Simulation summary

| Compound | Symmetry | Functional | Remark | Formation energy from the elements [eV atom⁻¹] |
|---|---|---|---|---|
| Ga3AlP3Sb | P3m1 | MACE-MPA-0 (machine-learned potential) | - | -0.32 |
| Zn3CdS2Se2 | P3m1 | PET-OMAD-S (machine-learned potential) | - | -0.67 |
| SnGeTe2 | R-3m | SevenNet-l3i5 (machine-learned potential) | - | -0.18 |
| LiGaSe2 | Ama2 | r²SCAN | doubtful: it includes the strain energy of another functional's geometry | -0.99 |
| TiInCN | R3m | PBEsol | doubtful: it includes the strain energy of another functional's geometry | -0.25 |
| GaInSSe | R3m | PBE+D3 | - | -0.63 |
| Al4Se3S | P3m1 | PBE+D3(BJ) | - | -0.71 |
| SnSb2O6 | R3 | PBE+D3(BJ) | - | -1.24 |